DFT results

- amorphous 1:2:1 indium-gallium-zinc oxide, O atom (bonded to 1 In and 2 Ga; 3.41 Å from the defect) at interstitial H (charge +1; as a hydroxyl; nearest metals Ga at 2.4 Å, In at 2.6 Å, In at 2.7 Å, In at 2.9 Å and In at 3.0 Å): HSE06 on r2SCAN geometries (remark: such values missed their lab check; a learned potential made the glass; the sign means little, as η is near 1) oxygen-17 quadrupolar coupling C_Q 3.22 MHz
- monoclinic HfO2 [P21/c], N on O's site, on the O site with 3 Hf neighbours at a mean 2.08 Å, net spin 1 μB at charge +4 and 0 μB at charge +3, in a metastable form at charge +3: DFT-r2SCAN (remark: it has rearranged away from the named sites; one charge is never the lowest (negative U); such values missed their lab check) ħΩ (charge +4, +4/+3 configuration coordinate) 29 meV, structural relaxation energy of the q = +3 state from the atomic positions of the q = +4 state 1.69 eV, HR factor, q = +3, starting at the q = +4 geometry 38, ħΩ (charge +3, +4/+3 configuration coordinate) 41 meV, full width at half maximum of the emission band at 0 K for electron capture at charge +4 0.51 eV
- ZrCuGe [Pnma], r2SCAN structure, axes b < a < c: HSE06 + Boltzmann transport with a constant mean free path (remark: not checked against measurements) transverse ordinary magnetoresistance Δρ/ρ_0 (three-axis mean, B × mean free path = 100 T·nm) 1.6 %, transverse ordinary magnetoresistance Δρ/ρ_0 (three-axis mean, B × mean free path = 1000 T·nm) 45 %, ordinary (orbital) longitudinal magnetoresistance averaged over three axes at a field–mean-free-path product of 100 T nm 1.0 %, ordinary (orbital) longitudinal magnetoresistance averaged over three axes at a field–mean-free-path product of 1000 T nm 28 %
- the reaction SiH3SiH* → SiH3* + SiH* on Si-terminated IrSi(011) (axes b < a < c): optB88-vdW//rev-vdW-DF2 (remark: not checked against measurements) reaction energy E_rxn, non-interacting separate adsorbates -0.72 eV
- 4H-silicon carbide, carbon-site chlorine adjacent to a vacant silicon site, 4H polytype, charge +2, spin 3/2, on the hexagonal site of Si and the quasi-cubic site of C, about Cs symmetry, nucleus: Si with 4 C at 1.85 to 1.89 Å, 1.85 Å from the atom with the most spin, mean of 2 alike: DD-PBE0 on HSE06 geometries (remark: a state with opposed spins is lower; the ground state is unsure; the isotropic part lacks core polarization) Si-29 contact hyperfine constant 10.1 MHz, b(²⁹Si) (A∥ = a + 2b) 0.10 MHz
- gas-phase dissociative ionization e⁻ + Hf(CH2SiMe3)Cl3 → HfCl3 + CH2SiMe3⁺ (rearranged) + 2 e⁻: ωB97M-V//ωB97X-D3(BJ) (remark: not checked against measurements) reaction threshold energy from thermochemistry at 0 K 9.93 eV
- one Zn atom on free-standing monolayer 1H-WS2 with a vacancy of one W and three of its S neighbours (cut from the upper face): HSE06+rVV10 on r2SCAN+rVV10 geometries (remark: the same calculation in r2SCAN+rVV10 missed its lab check) E_sheet + E_free atom − E_sheet+atom at the most stable site 1.66 eV, penetration transition-state energy vs. free atom -1.50 eV, energy relative to an adatom on the pristine sheet at its deepest site -1.46 eV, energy at the through-sheet saddle point with respect to an adatom on the defect-free sheet -1.31 eV
- elementary step WOI2* + * → WI2* + O* on tetragonal WSi2(112) with Si termination: rev-vdW-DF2 (remark: this method puts whole depositions too far uphill; the surface itself rearranges) reaction energy E_rxn, non-interacting separate adsorbates -0.45 eV
- entrance-channel complex of the gas-phase PtCl2(CO)2 + CH3 → PtCl(CO)2 + CH3Cl abstraction, 2S+1 = 2: PW6B95-D3(BJ)//ωB97X-D3(BJ) (remark: not checked against measurements; strong spin-orbit coupling is left out) ΔH_298 with respect to the isolated reactants -19.7 kJ/mol
- methylated amorphous SiO2 with 2.8 Si-CH3/nm² and 1.4 OH/nm² (model of SiOCH), bis(ethylcyclopentadienyl)ruthenium adsorbed on a full inhibitor layer of (diethylamino)trimethylsilane (bound by SiMe3(NEt2) + H* → SiC3H9* + C4H11N; 0.7 per nm²), 1.45 nm² periodic slab, gas held at 10 Pa: transition-state theory on HSE06-D3(BJ)//r2SCAN+rVV10 (remark: not checked against measurements; one patch of a glass that a learned potential made; the slab may have a lower form; with estimated vibrations) log10 of the fractional coverage of physisorbed or chemisorbed intact molecules in equilibrium with the gas at 250 °C, not counting reactions -6.5
- Si–Si backbond rupture by HF2⁻ in an aqueous medium at a Si(100) site modeled as SiH2-Si on an edge of a Si10 cage with H termination, extra explicit waters: 3, etchant: 1 M, mechanism: associative: ωB97M-V/C-PCM//B3LYP-D4 (remark: this method missed its lab check; the change with temperature is unreliable; rough, as its top isn't a saddle; B3LYP-D4 and ωB97M-V disagree, so the saddle may be misplaced) log10 of the reaction rate per bond in 1/s from the Eyring equation at 80 °C with 1 M etchant -2.4
- Ni5Al3 [Cmmm], off-center N on Ni's site, the 4h Ni site, with the a axis shorter than b: r2SCAN + defect scattering theory (remark: not checked against measurements) Tr(Δρ_0)/(3c) (c → 0) 37.0 μΩ cm per at.%, a-axis residual resistivity per atomic percent in the dilute limit 28.8 μΩ cm per at.%, b-axis residual resistivity per atomic percent in the dilute limit 52.3 μΩ cm per at.%, Δρ_0,c per at.% in the dilute limit 29.8 μΩ cm per at.%
- a-InGaZnO4 obtained at a quenching rate of 270 K ps⁻¹, O atom (bonded to 2 In and 1 Ga at 1.80 to 2.19 Å), defect-free, melt-quenched sample 5: r2SCAN with semicore states (remark: such values missed their lab check; a learned potential made the glass) oxygen-17 quadrupolar coupling C_Q 4.11 MHz
- gas-phase dissociation Mo(MeCp)(NO) → Mo(NO) + MeCp: PBE0-D3(BJ)//ωB97X-D3(BJ) (remark: not checked against measurements; a ground state's spin is unsure) energy required to break the bond at T = 0 K 3.46 eV
- gas-phase oxidative addition of Si2H6 to Rh(acac) to form Rh(SiH3)2(acac), acac: acetylacetonate: r2SCAN-D4//ωB97X-D3(BJ) (remark: the same calculation in ωB97M-V missed its lab check on transition metals' reaction enthalpies; a ground state's spin is unsure; a species has a lower, rearranged form; the bond is only partly broken in the product) enthalpy change from reactants to products at 298 K -281.0 kJ/mol
- W (110), bare, Mo(CO)6 adsorbed on a full inhibitor layer of trimethylamine (bound by NMe3 → C3H8N* + ½ H2; 3.4 per nm²), less one molecule per cell,, 1.48 nm² surface unit cell: rev-vdW-DF2//r2SCAN+rVV10 (remark: not checked against measurements) molecular adsorption energy (negative if bound) -0.48 eV